Computed values

Calculations on a t-Hf$_{0.5}$Zr$_{0.5}$O$_2$ (101) slab in vacuum (P42/nmc, 6 cation layers) (indexed on a 3.6 × 3.6 × 5.2 Å cell, Hf and Zr in alternate planes, 1×2 cell, bare, doped with 2 La for Hf and 1 O vacancy per 90 Å² cell, dopants in the second cation layer at the face with the lower vacuum level before doping) with r2SCAN+rVV10 (remark: not checked against measurements) yield a mean change on doping in the bond vectors of cation layer 1 (counted from the face with the higher vacuum level before doping) of 0.04 Å, a mean change on doping in the bond vectors of cation layer 2 (counted from the face with the higher vacuum level before doping) of 0.04 Å, a mean change on doping in the bond vectors of cation layer 3 (counted from the face with the higher vacuum level before doping) of 0.06 Å, a mean change on doping in the bond vectors of cation layer 4 (counted from the face with the higher vacuum level before doping) of 0.14 Å, a mean change on doping in the bond vectors of cation layer 5 (counted from the face with the higher vacuum level before doping) of 0.33 Å and a mean change on doping in the bond vectors of cation layer 6 (counted from the face with the higher vacuum level before doping) of 0.49 Å.
With r2SCAN+rVV10, we obtain for a free-standing (-111) film of 6 cation layers cut from monoclinic (P21/c) Hf0.5Zr0.5O2 (Hf and Zr in alternate planes, bare, doped with 2 N for O and 1 O vacancy per 44 Å² cell, dopants in the middle layers) (remark: not checked against measurements) a mean change on doping in the bond vectors of cation layer 1 (counted from the surface, mean of both faces) of 0.05 Å, a mean change on doping in the bond vectors of cation layer 2 (counted from the surface, mean of both faces) of 0.09 Å and a mean change on doping in the bond vectors of cation layer 3 (counted from the surface, mean of both faces) of 0.23 Å.